First-principles data

Ni9CuO10 [P-1] by spin-polarised G₀W₀@HSE06 (with r2SCAN+U's spin-orbit coupling added) => margin from the conduction edge up to the lowest empty d level by G0W0 from HSE06 with spin-orbit coupling 0.00 eV